First-principles data

[r2SCAN + one-dimensional multiphonon theory with HSE06 coupling] β-gallium oxide, S–vacancy complex (S_O–V_Ga), CN(Ga site) = 4 O at 1.84 Å on average, CN(O site) = 3 Ga at 1.87 Å on average, total moment 0 μ_B in the +1 charge state and 1 μ_B in the 0 charge state (remark: one charge is never the lowest (negative U); the same atoms are lower as another defect; it has rearranged away from the named sites; the host also self-traps holes; such values missed their lab check badly, and real capture can be far faster): direct nonradiative multiphonon hole capture cross section at T = 300 K, initial charge state 0 = 8.2e-17 cm²
[HISS + one-dimensional multiphonon theory with HSE06 coupling] aluminum nitride, Sr-for-Al substitution (Sr_Al), total magnetization (μB): 3 for q = +2, 2 for q = +1, metastable minimum for q = +1 (remark: the spin is unsure; such values missed their lab check badly, and real capture can be far faster): direct nonradiative multiphonon hole capture cross section at T = 300 K, initial charge state +1 = 9.8e-19 cm²
[HSE06 + one-dimensional multiphonon theory] monoclinic hafnium oxide (P2_1/c), C–Sn complex (C_O–Sn_Hf), O site type: 3 × Hf at mean 2.08 Å, spin polarization 0 μB at q = +2 and 1 μB at q = +1, metastable minimum used for q = +1 (remark: it has rearranged away from the named sites; one charge is never the lowest (negative U); from an extrapolated curve; near or past the s-wave limit, so it only shows fast capture; such values missed their lab check badly, and real capture can be far faster): direct non-radiative multiphonon capture cross-section for electrons at 300 K, defect initially in charge state +2 = 5.2e-13 cm², direct non-radiative multiphonon capture cross-section for electrons at 150 K, defect initially in charge state +2 = 1.1e-12 cm², direct non-radiative multiphonon capture cross-section for electrons at 450 K, defect initially in charge state +2 = 3.3e-13 cm², electron capture coefficient Cn at 300 K by direct multiphonon capture, initial charge state +2 = 4.9e-06 cm³/s, Ea of the electron capture cross section around 300 K, defect initially in charge state +2 = -0.03 eV
[HISS + one-dimensional multiphonon theory with HSE06 coupling] alpha-alumina (R-3c), Re-for-Al substitution (Re_Al), spin state with total moment 1 μB for defect charge -3 and 0 μB for defect charge -4 (remark: one charge is never the lowest (negative U); an unsure charge correction; the repulsion is overstated; such values missed their lab check badly, and real capture can be far faster): direct non-radiative multiphonon capture cross-section for electrons at 300 K, defect initially in charge state -3 = 1.2e-20 cm²
[r2SCAN + one-dimensional multiphonon theory with HSE06 coupling] gallium nitride, O–H complex (O_N–H_i), total magnetization (μB): 1 for q = +1, 0 for q = 0, metastable minimum for q = +1 (remark: one charge is never the lowest (negative U); the pair isn't bound at some charges; such values missed their lab check badly, and real capture can be far faster): direct nonradiative multiphonon hole capture cross section at T = 300 K, initial charge state 0 = 6.2e-15 cm²
[DD-r2SCAN + one-dimensional multiphonon theory with HSE06 coupling] wurtzite ZnO (P63mc), As on O's site, net spin 0 μB at charge +3 and 1 μB at charge +2 (remark: it has rearranged away from the named sites; the same atoms are lower as another defect; a lower electronic state was found; one charge is never the lowest (negative U); one vibration describes it poorly; from an extrapolated curve; other routes probably dominate; near or past the s-wave limit, so it only shows fast capture; such values missed their lab check badly, and real capture can be far faster): direct non-radiative multiphonon capture cross-section for electrons at 300 K, defect initially in charge state +3 = 5.5e-13 cm²
[HSE06 + one-dimensional multiphonon theory] cubic Y2O3 (Ia-3), Si on Y's site, on the Y site with 6 O neighbours at a mean 2.28 Å, net spin 1 μB at charge +2 and 0 μB at charge +1 (remark: the carrier changes its orbital on the way; the host also self-traps holes; from an extrapolated curve; such values missed their lab check badly, and real capture can be far faster): direct nonradiative multiphonon hole capture cross section at T = 300 K, initial charge state +1 = 7.4e-20 cm², direct nonradiative multiphonon hole capture cross section at T = 150 K, initial charge state +1 = 3.9e-21 cm², direct nonradiative multiphonon hole capture cross section at T = 450 K, initial charge state +1 = 3e-19 cm², hole capture coefficient Cp at 300 K by direct multiphonon capture, initial charge state +1 = 5.1e-13 cm³/s, Ea of the hole-capture cross-section σp(T) around 300 K (initial charge state q = +1) = 0.10 eV
[DD-r2SCAN + one-dimensional multiphonon theory with HSE06 coupling] gallium arsenide, Sn–vacancy complex (Sn_Ga–V_Ga), spin state with total moment 1 μB for defect charge -1 and 0 μB for defect charge -2 (remark: from an extrapolated curve; other routes probably dominate; such values missed their lab check badly, and real capture can be far faster): direct non-radiative multiphonon capture cross-section for electrons at 300 K, defect initially in charge state -1 = 1.1e-20 cm²
[DD-r2SCAN + one-dimensional multiphonon theory with HSE06 coupling] 4H-silicon carbide, B–Mg complex (B_C–Mg_Si), on the quasi-cubic site of C and the quasi-cubic site of Si, net spin 1 μB at charge +2 and 2 μB at charge +1 (remark: it has rearranged away from the named sites; one charge is never the lowest (negative U); the same atoms are lower as another defect; from an extrapolated curve; other routes probably dominate; such values missed their lab check badly, and real capture can be far faster): direct non-radiative multiphonon capture cross-section for electrons at 300 K, defect initially in charge state +2 = 1.5e-22 cm², direct nonradiative multiphonon hole capture cross section at T = 300 K, initial charge state +1 = 1.3e-23 cm²
[HISS + one-dimensional multiphonon theory with HSE06 coupling] beta-silicon nitride (P6_3/m), Al–vacancy complex (Al_Si–V_N), 3-fold Si-coordinated N site, mean distance 1.73 Å, total magnetic moment 0 μB for q = +2 and 1 μB for q = +1 (remark: one charge is never the lowest (negative U); such values missed their lab check badly, and real capture can be far faster): direct nonradiative multiphonon hole capture cross section at T = 300 K, initial charge state +1 = 5.6e-21 cm²
[HISS + one-dimensional multiphonon theory with HSE06 coupling] rutile TiO2 (P42/mnm), Zn on Ti's site, net spin 1 μB at charge -1 and 0 μB at charge -2 (remark: one charge is never the lowest (negative U); depends on the cell's size; other routes probably dominate; such values missed their lab check badly, and real capture can be far faster): direct non-radiative multiphonon capture cross-section for electrons at 300 K, defect initially in charge state -1 = 1.5e-23 cm²
[HSE06 + one-dimensional multiphonon theory] hexagonal lanthanum oxide, Cr-for-La substitution (Cr_La), spin state with total moment 0 μB for defect charge +3 and 1 μB for defect charge +2 (remark: the host also self-traps holes; such values missed their lab check badly, and real capture can be far faster): direct nonradiative multiphonon hole capture cross section at T = 300 K, initial charge state +2 = 2.1e-18 cm², direct nonradiative multiphonon hole capture cross section at T = 150 K, initial charge state +2 = 2.5e-19 cm², direct nonradiative multiphonon hole capture cross section at T = 450 K, initial charge state +2 = 5e-18 cm², hole capture coefficient Cp at 300 K by direct multiphonon capture, initial charge state +2 = 1.6e-11 cm³/s, Ea of the hole-capture cross-section σp(T) around 300 K (initial charge state q = +2) = 0.06 eV
[HSE06 + one-dimensional multiphonon theory] tetragonal strontium titanate, Au-for-Ti substitution (Au_Ti), spin state with total moment 0 μB for defect charge +1 and 1 μB for defect charge 0 (remark: one charge is never the lowest (negative U); the carrier changes its orbital on the way; depends on the cell's size; may include a distortion of the host itself; such values missed their lab check badly, and real capture can be far faster): direct nonradiative multiphonon hole capture cross section at T = 300 K, initial charge state 0 = 3.8e-17 cm², direct nonradiative multiphonon hole capture cross section at T = 150 K, initial charge state 0 = 2.8e-17 cm², direct nonradiative multiphonon hole capture cross section at T = 450 K, initial charge state 0 = 5.1e-17 cm², hole capture coefficient Cp at 300 K by direct multiphonon capture, initial charge state 0 = 2.5e-10 cm³/s, Ea of the hole-capture cross-section σp(T) around 300 K (initial charge state q = 0) = 0.02 eV
[HISS + one-dimensional multiphonon theory with HSE06 coupling] diamond cubic Si (Fd-3m), Zn on Si's site next to interstitial Co, net spin 1 μB at charge 0 and 2 μB at charge -1 (remark: the spin is unsure; from an extrapolated curve; other routes probably dominate; such values missed their lab check badly, and real capture can be far faster): direct nonradiative multiphonon hole capture cross section at T = 300 K, initial charge state -1 = 7e-17 cm²
[HSE06 + one-dimensional multiphonon theory] monoclinic ZrO2 (P21/c), Ni on Zr's site, net spin 1 μB at charge +1 and 2 μB at charge 0 (remark: the same atoms are lower as another defect; the host also self-traps holes; such values missed their lab check badly, and real capture can be far faster): direct nonradiative multiphonon hole capture cross section at T = 300 K, initial charge state 0 = 2.5e-16 cm², direct nonradiative multiphonon hole capture cross section at T = 150 K, initial charge state 0 = 3.1e-16 cm², direct nonradiative multiphonon hole capture cross section at T = 450 K, initial charge state 0 = 2.2e-16 cm², hole capture coefficient Cp at 300 K by direct multiphonon capture, initial charge state 0 = 1.6e-09 cm³/s, Ea of the hole-capture cross-section σp(T) around 300 K (initial charge state q = 0) = -0.01 eV
[DD-r2SCAN + one-dimensional multiphonon theory with HSE06 coupling] bixbyite indium oxide, F–vacancy complex (F_O–V_In), 6-fold O-coordinated In site, mean distance 2.19 Å, total magnetic moment 1 μB for q = -1 and 0 μB for q = -2 (remark: one charge is never the lowest (negative U); other routes probably dominate; such values missed their lab check badly, and real capture can be far faster): direct non-radiative multiphonon capture cross-section for electrons at 300 K, defect initially in charge state -1 = 1.3e-18 cm²
[HSE06 + one-dimensional multiphonon theory] IGZO (P2/m), W–O complex (W_In–O_i), cation-ordered model, 6-fold O-coordinated In site, mean neighbour distance 2.19 Å, spin moment 1 μB at charge +2 and 0 μB at charge +1, higher-energy local minimum at charge +2 (remark: one charge is never the lowest (negative U); other routes probably dominate; such values missed their lab check badly, and real capture can be far faster): direct non-radiative multiphonon capture cross-section for electrons at 300 K, defect initially in charge state +2 = 3.8e-16 cm², direct non-radiative multiphonon capture cross-section for electrons at 150 K, defect initially in charge state +2 = 1.3e-16 cm², direct non-radiative multiphonon capture cross-section for electrons at 450 K, defect initially in charge state +2 = 6.3e-16 cm², electron capture coefficient Cn at 300 K by direct multiphonon capture, initial charge state +2 = 9e-09 cm³/s, Ea of the electron capture cross section around 300 K, defect initially in charge state +2 = 0.04 eV, direct nonradiative multiphonon hole capture cross section at T = 300 K, initial charge state +1 = 9.2e-22 cm²